Simulation summary

When monoclinic MnLiSbTe3 (Cm, no. 8) is calculated with r²SCAN+rVV10, the E_f is -0.5 eV per atom. When tetragonal FeAgTl2F6 (P4/m, no. 83) is calculated with r²SCAN+U, the E_f is -2.1 eV per atom.